DFT results

Formula, Symmetry, Case, Theory, Remark, Result
Ti3PtSe6, R-3, "neutral Se vacancy, 30-atom cell", DFT-r2SCAN, -, D(E) averaged from about 0.4 eV below to about 0.4 eV above E_F 0.553 states/eV per atom
MnRhTe(110), "F-43m, No. 216", 4.3 Å thick film, DFT-PBEsol, -, γ_surf 1.07 J m-2
In2Ga3Sb5, I-4m2, -, DFT-PBEsol, -, "elastic stiffness constant C44 31.79 GPa; VRH Poisson's ratio 0.274; theoretical Vickers hardness (H_v, empirical model) 3.802 GPa; polycrystalline P-wave velocity 3.793 km s⁻¹; v_t (polycrystal) 2.115 km s⁻¹; Debye characteristic temperature from elastic data 223.4 K"
CdGa2SnO6, C2/c, "(001) surface, 8.3 Å film", DFT-PBEsol, -, conduction band minimum below the vacuum level 5.45 eV
Bi4Sb2Se4Te5, Cm, "sheet, 2 layers", rVV10, doubtful, conduction band minimum below the vacuum level 4.91 eV
LaScPd2Ga2, -, "(10-10) film, about 12 Å thick, with Zn for the outermost Ga", PBEsol+DMFT, -, maximum long-time d-shell magnetic moment in the paramagnetic phase 0.014 μB; largest instantaneous d-shell moment m_inst 0.779 μB; mass enhancement m*/m 1.005
Ti3Al(100), "I4/mmm, No. 139", 7.9 Å thick film, DFT-r2SCAN, -, work function 3.98 eV
CdHgTe2(110), "I-42d, No. 122", 11.5 Å thick film, DFT-HSE06, -, theoretical minimum direct band gap 1.482 eV